According to r2SCAN, interstitial He in V5Al2C3 (R-3m) has a change in total magnetization of the cell upon insertion of one He atom of 0.00 Bohr magnetons. At the r2SCAN level, interstitial He in beta-ZrSi (Cmcm) shows a change in total magnetization of the cell upon insertion of one He atom of 0.00 Bohr magnetons. At the r2SCAN level, the helium interstitial (He$_{i}$) in Sc$_{4}$ZnGa$_{3}$ (#166) shows a change in total magnetization of the cell upon insertion of one He atom of 0.00 Bohr magnetons. At the r2SCAN level, the helium interstitial (He$_{i}$) in PbZr$_{2}$O$_{2}$ (#139) shows a change in total magnetization of the cell upon insertion of one He atom of 0.00 Bohr magnetons. At the r2SCAN level, the helium interstitial (He$_{i}$) in Mg$_{5}$Ag$_{3}$ (#123) shows a change in total magnetization of the cell upon insertion of one He atom of 0.00 Bohr magnetons.